Calculated properties

Task: estimate the rev-vdW-DF2 result for the band of the Mo-N stretch of N bonded to C and Mo (mixed with the C-N stretch of N bonded to C and Mo; rock of CH3 bonded to C; one mode per cell) at the reacting site after the step O-H* + Mo(NtBu)2(NMe2)2 → O-Mo(NtBu)2(NMe2)* + HNMe2 on α-cristobalite SiO2(101) slab bearing 4.9 single silanols (≡Si-OH) per square nanometer of surface (1.6 nm² supercell) (remark: not checked against measurements; the product may have lower forms).
Answer: IR intensity per cell from the dynamic dipole normal to the surface 5.5 km/mol